cubic Ta (space group Im-3m), free-standing [111] nanowire (d = 0.98 nm), 12 atoms per repeat | r2SCAN (remark: magnetic here, unlike the bulk, perhaps spuriously) | mean change in bond length on relaxing from the ideal cut -2.8 % | largest distance between nuclei across the wire 7.7 Å